When the reaction SiBr3CH3* → SiBr2CH3* + Br* on Mo(110) is calculated with rev-vdW-DF2 (remark: further bonds break past the saddle), the Si-Br distance in the transition state (breaking bond) is 2.39 Å, the magnitude of the transition state's imaginary frequency (rigid slab) is 57 cm-1, the net Bader charge on the adsorbate in the transition state is -0.32 e and the zero-point correction to the forward barrier is -0.02 eV. We ran RPBE ΔSCF on r2SCAN+rVV10 geometries on a surface W atom (bonded to 10 W, and to 2 N of the adsorbate; level with the adsorbate-free surface's top heavy atom; one of 2 alike) beside reacted N2O (split into N2 (on W) and O (on W)) on clean W(110) (coverage 0.88 per nm²) (remark: its lab check passed, but had no case like this; other products may be lower) and found that its core-level W 4f7/2 binding energy (from the Fermi level, calibrated to one measured line) is 31.45 eV and its core-level W 4f7/2 binding-energy shift (relative to the substrate's own line) is 0.06 eV. When an O atom (bonded to 1 In, 1 Ga and 1 Zn; 2.86 Å from the defect) at an O vacancy holding two H (charge 0; as two H on metals; the missing O was bonded to 2 Ga and 2 Zn; nearest metals Ga at 1.8 Å, Zn at 2.1 Å, Ga at 2.7 Å, Zn at 2.7 Å and Zn at 3.6 Å) in low-density amorphous InGaZnO₄ (5.24 g/cm³) is calculated with LAK on r2SCAN geometries (remark: such values missed their lab check; a learned potential made the glass; includes a lasting rearrangement of the glass; the sign means little, as η is near 1), the quadrupole coupling C_Q of ¹⁷O is -3.59 MHz. We ran RPBE ΔSCF on r2SCAN+rVV10 geometries on a surface Al atom (bonded to 6 Ru and 3 Al, and to S of the adsorbate; 0.1 Å above the adsorbate-free surface's top heavy atom) beside intact adsorbed SOCl2 on bare RuAl(110) surface (coverage 1.00 per nm²) (remark: its lab check passed, but had no case like this; partly dissociated, with a bond stretched by over 18%; at best metastable, as a reacted form is lower) and found that its core-level Al 2p3/2 binding-energy shift (relative to the substrate's own line) is 0.41 eV. We ran LAK on r2SCAN geometries on a Zn atom (neighbours O at 1.93, 1.94 and 1.97 Å; H at 1.70 and 1.83 Å; nearest metal Zn at 2.65 Å; 1.7 Å from the defect) at an O vacancy holding two H (charge +1; as two H on metals; the missing O was bonded to 1 In and 3 Zn; nearest metals Zn at 1.8 Å, Zn at 1.9 Å, Zn at 2.1 Å, In at 2.6 Å and Ga at 3.2 Å) in amorphous 1:1:4 indium-gallium-zinc oxide (remark: a learned potential made the glass; the isotropic part lacks core polarization; this form is never the stable one in HSE06) and found that its isotropic ⁶⁷Zn hyperfine coupling is -49.0 MHz, its principal ⁶⁷Zn hyperfine value (smallest in size) is -34.7 MHz, its principal ⁶⁷Zn hyperfine value (middle in size) is -46.7 MHz and its principal ⁶⁷Zn hyperfine value (largest in size) is -65.5 MHz. We ran rev-vdW-DF2 on SiCl₂F₂* -> SiClF₂* + Cl* on RhSi(011) with the MnP structure, Si-terminated, in the b < a < c setting (remark: this method missed its lab check) and found that its activation barrier from the adsorbed reactant is 0.74 eV and its energy of the transition state relative to the gas-phase reactant is 0.36 eV. We ran rev-vdW-DF2//r2SCAN+rVV10 on the etch step (*O)3Zr(OH) + HCl(g) → (*O)3ZrCl + H2O(g) (HCl replacing OH; Zr in place of the reacting Si atom) on α-cristobalite SiO2(101) with 4.9 single silanols per nm² (1.63 nm² cell) (remark: not checked against measurements; a lower adsorbed state, with the proton already passed, may exist) and found that its adsorption energy before reaction (negative if bound) is -0.44 eV. When the isolated neutral Tc–Tl diatomic system (lowest electronic state found, spin-unrestricted) is calculated with scalar-relativistic CCSD(T) (remark: unlike r2SCAN's), the net number of unpaired spins (1.5 Å apart) is 0.00. We ran scalar-relativistic r2SCAN on an isolated pair of neutral V and Mn atoms (lowest electronic state found, relative to the separate atoms) (remark: not checked against measurements) and found that its interaction energy (0.5 Å apart) is 1047.6 eV, its interaction energy (0.6 Å apart) is 527.0 eV and its interaction energy (0.7 Å apart) is 274.9 eV. We ran r2SCAN+rVV10 on the reaction Hf(NH3)* + 4 F* → Hf vacancy + HfF4(NH3)(g) at a top Hf atom (originally bonded to already come out onto the surface, 6.3 Å from its site, and has 6 F) on fluorinated m-HfO₂(-111), F areal density 18.3 × 10¹⁴ cm⁻² (in a rebuilt form of the surface, 1.31 nm² cell) (remark: not checked against measurements; the surface has many rebuilt forms, and lower ones may exist; the surface is metastable, as it has a lower form) and found that its desorption energy of the etch product is 3.36 eV. We ran ωB97M-V//r2SCAN+rVV10 on SiMe3Cl adsorbed on bare hexagonal La2O3(0001) (coverage 0.83 per nm², reacted: split into SiC3H9 (on O) and Cl (on La), 1 Si-Cl bond opened) (remark: not checked against measurements; other products may be lower) and found that its reactive adsorption energy from the gas (negative if exothermic) is -2.39 eV. When RuCp2 adsorbed on hydroxylated bixbyite In2O3(111), with 3.4 bridging OH per nm² (coverage 0.56 per nm², intact) is calculated with r2SCAN+rVV10, the shortest nonbonded distance from adsorbate C to surface In is 3.02 Å. When the Σ13 (320)[001] symmetric tilt grain boundary in fluorite CoSi2 is calculated with r2SCAN + Landauer transport (remark: this method missed its lab check on pure metals' clean boundaries; a lower structure may exist; may depend on the cell's size), the specific resistance is 1.99 fΩ m², the mean electron reflection probability is 61.5 % and the Landauer conductance per area is 0.3088 ×10¹⁵ S/m². When wurtzite AlN containing 33.3 at.% yttrium relative to total cations (stress-free, one quasi-random Al32Y16N48 cell) is calculated with r²SCAN (remark: the same calculation in r2SCAN+rVV10 missed its lab check), the electromechanical coupling kt² is 13.0 %. When vacancies created by randomly removing Mo atoms in cubic AlMo₃ (Pm-3n) (6.2 per 100 lattice sites, or 8% of the Mo sites, atoms at rest, averaged over directions) is calculated with r2SCAN + Kubo-Greenwood on PBEsol geometries (remark: not checked against measurements), the residual resistivity is 156 μΩ cm and the residual resistivity per defect concentration is 25 μΩ cm per % of sites. When N on O's site in amorphous In-Ga-Zn oxide (In:Ga:Zn = 2:1:2) (at an O site originally bonded to Zn at 2.01 Å, In at 2.08 Å, In at 2.19 Å, In at 2.24 Å) is calculated with r²SCAN (remark: a learned potential made the glass; not checked against measurements, and a related check on crystals missed; the RPA puts such levels lower in energy; one site in one model), the transition level below conduction band (+1/-1) is 0.57 eV.